Computed values

monoclinic In$_{2}$AlPSb$_{2}$ [Cm], (001)-plane biaxial strain: -0.8%; PET-OMAD-S (machine-learned potential); volume: 29 Å³/atom
GeSiO4 [F-43m]; LDA; volume: 19 Å³/atom